At the DFT-PBEsol level, TiGeSb (space group P4/nmm) shows a resistivity times mean free path, ρλ (along c) of 49.83 10⁻¹⁶ Ω m². At the DFT-r2SCAN level, titanium hydride (space group P4_2/mnm, tetragonal) shows a resistivity times mean free path, ρλ (along c) of 36.57 10⁻¹⁶ Ω m² and an energy relative to the fluorite structure of 210.2 meV/atom. At the DFT-PBE level, hexagonal close-packed zinc shows a resistivity times mean free path, ρλ (along c) of 8.229 10⁻¹⁶ Ω m². At the DFT-r2SCAN level, trinickel silicide (space group Pm-3m, cubic) (+1.6% uniaxial strain parallel to [111]) shows a resistivity times mean free path, ρλ (along c) of 23.78 10⁻¹⁶ Ω m², an energy relative to the unstrained cell of 2.970 meV/atom and a uniaxial stress, positive in tension of 5.649 GPa. At the RPBE level, CsCl-type MgPd (space group Pm-3m) (+2% biaxial strain in the (001) plane, other dimensions held) shows a resistivity times mean free path, ρλ (along c) of 8.782 10⁻¹⁶ Ω m² and a mean in-plane stress, positive in tension of 2.917 GPa. According to DFT-r2SCAN, W2NbCN2 (space group P3m1) has a resistivity times mean free path, ρλ (along c) of 17.82 10⁻¹⁶ Ω m². At the DFT-PBEsol level, Cu2TaTi (space group P-6m2, hexagonal) shows a resistivity times mean free path, ρλ (along c) of 8.995 10⁻¹⁶ Ω m². At the DFT-PBEsol level, CuIn2Ni3 (space group P-6m2, hexagonal) (in the Ni3AgIn2 lattice) shows a resistivity times mean free path, ρλ (along c) of 10.72 10⁻¹⁶ Ω m². According to DFT-r2SCAN, α-Zr (space group P63/mmc) has a resistivity times mean free path, ρλ (along c) of 11.69 10⁻¹⁶ Ω m². At the DFT-PBEsol level, IrLaSi3 (space group I4mm, tetragonal) shows a resistivity times mean free path, ρλ (along c) of 18.67 10⁻¹⁶ Ω m². At the DFT-r2SCAN level, rhombohedral molybdenum diboride (+1.5% (0001) biaxial strain, out-of-plane dimension fixed) shows a resistivity times mean free path, ρλ (along c) of 7.097 10⁻¹⁶ Ω m², an energy relative to the unstrained cell of 8.942 meV/atom and a mean in-plane stress, positive in tension of 10.01 GPa. According to DFT-PBEsol, rutile rhodium dioxide (P = 6 GPa) has a resistivity times mean free path, ρλ (along c) of 11.87 10⁻¹⁶ Ω m². According to DFT-PBEsol, BaSi2 (space group R-3m) has a resistivity times mean free path, ρλ (along c) of 25.42 10⁻¹⁶ Ω m². At the DFT-PBEsol level, HfZr2C3 (space group P-3m1) (on the lattice of HfTa2C3) shows a resistivity times mean free path, ρλ (along c) of 27.43 10⁻¹⁶ Ω m². At the DFT-PBEsol level, NbAlC (space group P4/nmm) shows a resistivity times mean free path, ρλ (along c) of 15.67 10⁻¹⁶ Ω m². According to DFT-PBE, TiNbC2 (space group P4/mmm) (1 + 1 superlattice) has a resistivity times mean free path, ρλ (along c) of 9.662 10⁻¹⁶ Ω m². At the DFT-PBEsol level, AlB2-type hafnium diboride (space group P6/mmm, hexagonal) shows a resistivity times mean free path, ρλ (along c) of 23.24 10⁻¹⁶ Ω m². According to DFT-r2SCAN, Si3W2 (space group I4/mmm, tetragonal) has a resistivity times mean free path, ρλ (along c) of 12.22 10⁻¹⁶ Ω m². According to DFT-PBEsol, Ag2Sn (space group R-3m, rhombohedral) has a resistivity times mean free path, ρλ (along c) of 12.24 10⁻¹⁶ Ω m². According to DFT-PBEsol, Cu2Al3 (space group P-3m1) has a resistivity times mean free path, ρλ (along c) of 14.39 10⁻¹⁶ Ω m². According to DFT-r2SCAN, Ge2LaRu2 (space group I4/mmm, tetragonal) has a resistivity times mean free path, ρλ (along c) of 10.42 10⁻¹⁶ Ω m². At the DFT-r2SCAN level, GeRu2Si (space group P4/mmm, tetragonal) shows a resistivity times mean free path, ρλ (along c) of 19.44 10⁻¹⁶ Ω m², a Poisson's ratio (Hill average) of 0.326, a longitudinal speed of sound in a polycrystal of 6.340 km/s, a transverse speed of sound in a polycrystal of 3.224 km/s and an elastic Debye temperature of 457.5 K. According to DFT-PBEsol, MoNW (space group I-4m2, tetragonal) has a resistivity times mean free path, ρλ (along c) of 10.35 10⁻¹⁶ Ω m². At the DFT-PBEsol level, hcp rhenium (space group P6_3/mmc, hexagonal) ((0001) plane strained biaxially by -2.4%) shows a resistivity times mean free path, ρλ (along c) of 4.060 10⁻¹⁶ Ω m², an energy relative to the unstrained cell of 45.96 meV/atom and a mean in-plane stress, positive in tension of -21.86 GPa. According to DFT-r2SCAN, LaRu2P2 (space group I4/mmm) (on the lattice of LaRu2Si2) has a resistivity times mean free path, ρλ (along c) of 11.83 10⁻¹⁶ Ω m². At the DFT-PBEsol level, C3V2Zr (space group I4/mmm, tetragonal) (in the ZrTa2C3 lattice) shows a resistivity times mean free path, ρλ (along c) of 10.18 10⁻¹⁶ Ω m². According to DFT-PBEsol, CsCl-type CuPd ((001) plane strained biaxially by -2.4%) has a resistivity times mean free path, ρλ (along c) of 9.094 10⁻¹⁶ Ω m², an energy relative to the unstrained cell of 3.830 meV/atom and a mean in-plane stress, positive in tension of -1.485 GPa. According to DFT-PBEsol, rutile ruthenium(IV) oxide (-0.5% uniaxial strain parallel to [001]) has a resistivity times mean free path, ρλ (along c) of 10.98 10⁻¹⁶ Ω m², an energy relative to the unstrained cell of 0.338 meV/atom and a uniaxial stress, positive in tension of -2.029 GPa. According to DFT-PBEsol, Be (space group P63/mmc) (at 10 GPa) has a resistivity times mean free path, ρλ (along c) of 25.12 10⁻¹⁶ Ω m². According to r2SCAN+D3(BJ), Al3AsN2 (space group P3m1, trigonal) (in the Al3N2P lattice) has a resistivity times mean free path, ρλ (along c) of 33.08 10⁻¹⁶ Ω m². According to DFT-r2SCAN, CN2NbTa2 (space group P3m1, trigonal) has a resistivity times mean free path, ρλ (along c) of 122.4 10⁻¹⁶ Ω m².